Computed values

Cd migration by the interstitial mechanism in Ta2N in P-31m was studied in DFT (r2SCAN) (remark: not checked against measurements), where its migration barrier within the (001) plane equals 1.40 eV, its migration energy for three-dimensional diffusion equals 3.12 eV and its dissolution energy of Cd at the rate-limiting saddle point (reference: bulk cadmium) equals 10.33 eV. Within RPBE on r2SCAN geometries, Nb migration by the interstitial mechanism in NiSi2 in Fm-3m (remark: not checked against measurements; a lower path may be missing) is found to have a migration energy for three-dimensional diffusion of 4.85 eV and a dissolution energy of Nb at the rate-limiting saddle point (reference: bulk niobium) of 4.77 eV. Within RPBE on r2SCAN geometries, vacancy-assisted gallium migration in rhenium in P63/mmc (substituting for Re, as a complex with a vacant Re site) (remark: not checked against measurements) is found to have a migration energy for three-dimensional diffusion of 1.72 eV, an E_saddle,max (solute hops) − E_min (solute–vacancy pair) of 0.94 eV and a solute–vacancy binding energy (positive = attractive) of 0.28 eV. diffusion of the pair of substitutional Sb and a vacancy on Si sites along the (011) twin boundary in C54 TiSi2 (a, b, c in order of increasing length) was studied in DFT (PBEsol) (remark: not checked against measurements), where its migration barrier along [100] equals 1.89 eV, its migration barrier along [01-1] equals 1.76 eV, its minimum migration barrier over directions, relative to the bulk value equals 0.75 eV and its migration barrier in the easiest direction minus the bulk's, plus the segregation energy equals -0.31 eV. Within DFT (r2SCAN), vacancy-assisted zinc migration in molybdenum phosphide in P-6m2 (substituting for P, as a complex with a vacant P site) (remark: not checked against measurements; activation energies built on it missed their lab check) is found to have a migration barrier within the (001) plane of 1.95 eV, an upper bound on the migration barrier for three-dimensional diffusion of 4.50 eV and an E_saddle,max (solute hops) − E_min (solute–vacancy pair) of 1.31 eV. Vacancy-assisted zinc migration in tantalum nitride in P-6m2 (substituting for N, as a complex with a vacant N site) was studied in optB86b-vdW on r2SCAN geometries (remark: not checked against measurements; activation energies built on it missed their lab check), where its migration barrier within the (001) plane equals 3.34 eV, its upper bound on the migration barrier for three-dimensional diffusion equals 5.60 eV and its E_saddle,max (solute hops) − E_min (solute–vacancy pair) equals 1.12 eV. Vacancy-assisted gallium migration in hafnium in P63/mmc (substituting for Hf, as a complex with a vacant Hf site) was studied in optB86b-vdW on r2SCAN geometries (remark: not checked against measurements), where its migration barrier within the (001) plane equals 0.80 eV, its upper bound on the migration barrier for three-dimensional diffusion equals 0.90 eV, its E_saddle,max (solute hops) − E_min (solute–vacancy pair) equals 0.74 eV and its solute–vacancy binding energy (positive = attractive) equals 0.04 eV. Interstitial lithium (Li_{i}) diffusion in Ta4N3 in I4/mmm (vacancy-ordered rock-salt structure) was studied in PBEsol on r2SCAN geometries (remark: not checked against measurements), where its migration barrier within the (001) plane equals 1.88 eV, its migration energy for three-dimensional diffusion equals 2.69 eV and its dissolution energy of Li at the rate-limiting saddle point (reference: bulk lithium) equals 5.58 eV. Within PBEsol on r2SCAN geometries, Ga migration by the interstitial mechanism in V2N in P-31m (remark: not checked against measurements) is found to have a migration barrier within the (001) plane of 1.60 eV, a migration energy for three-dimensional diffusion of 2.90 eV and a dissolution energy of Ga at the rate-limiting saddle point (reference: bulk gallium) of 6.64 eV. Within DFT (r2SCAN), interstitial bromine (Br_{i}) diffusion in zinc-blende boron arsenide (path: the lowest for long-range travel, charge +1) (remark: an unconfirmed saddle; not checked against measurements) is found to have a migration energy ΔEm of 1.11 eV, an activation volume for migration (positive when the barrier increases with pressure) of 0.9 Å^3, a strain derivative of the migration barrier for biaxial strain in the (001) plane (tensile positive), minimum over orientations of -123 meV/%, a maximum ∂Em/∂ε_biax over orientations, (001) plane, tensile strain positive of 209 meV/%, a min. dE_m/dε over orientations (uniaxial stress ∥ [110], tensile ε > 0) of -60 meV/% and a max. dE_m/dε over orientations (uniaxial stress ∥ [110], tensile ε > 0) of 111 meV/%. Within DFT (r2SCAN), vacancy-assisted antimony migration in tantalum carbide in Fm-3m (substituting for Ta, as a complex with a vacant Ta site) (remark: not checked against measurements; activation energies built on it missed their lab check) is found to have a migration energy for three-dimensional diffusion of 5.16 eV and an E_saddle,max (solute hops) − E_min (solute–vacancy pair) of 2.57 eV. Within RPBE on r2SCAN geometries, interstitial iron (Fe_{i}) diffusion in cobalt disilicide in Fm-3m (remark: not checked against measurements) is found to have a migration energy for three-dimensional diffusion of 2.72 eV and a dissolution energy of Fe at the rate-limiting saddle point (reference: bulk iron) of 2.13 eV.